Computed values

Task: estimate the HSE result for W on Ti's site in tetragonal SrTiO3 (I4/mcm) (charge +1, spin 1/2, about C1 symmetry, nucleus: Ti with 6 O at 1.88 to 2.03 Å, 3.95 Å from the atom with the most spin) (remark: not checked against measurements; some of the distortion may be the host's own).
Answer: quadrupole coupling constant eQV_zz/h for titanium-47 -4.20 MHz and η 0.47